YPdIn in P-62m, r2SCAN lattice parameters and atomic positions by r2SCAN+SOC + Boltzmann transport with a constant mean free path (remark: the same calculation in r2SCAN missed its lab check; may not be converged; so anisotropic that a polycrystal's value can lie far from the mean) → apparent carrier density from the size of the mean Hall coefficient at 295 K 2.33 ×10²² cm⁻³, Hall mobility at 295 K per nm of mean free path 1.60 cm²/(V s)
borophosphosilicate glass with three B and two P to 14 Si (modelled as Si28B6P4O75), reaction P-O + H2 → P-H + H-O of one molecule with one P-O bond, at one 1.56 Å bond picked as typical, with the attacked P bonded to 4 O, and the leaving O to 1 P and 1 Si at an angle of 147° to the bond by r2SCAN+rVV10 (remark: the glass is a bond-switching model; the highest of 2 saddles; the H passes by way of another atom; a higher saddle may lie on the way) → zero-point correction to the transition-state energy (relative to the free gas and the empty glass) 0.14 eV
gaseous ZrF4(C2H4), name: (ethylene)tetrafluorozirconium by r2SCAN-D4//ωB97X-D3(BJ) (remark: not checked against measurements) → vertical ionization energy 11.27 eV, adiabatic ionization energy (the cation is in loosely held pieces) 9.97 eV, adiabatic electron affinity 1.27 eV, anion vertical detachment energy 2.66 eV
calcium-doped wurtzite ZnO (8.33% of cation sites), (0001) film, 0% epitaxial strain, one Zn44Ca4O48 SQS supercell by r2SCAN+rVV10 → mean Bader charge of Zn 1.28 e, mean Bader charge of Ca 1.54 e, mean Bader charge of O -1.30 e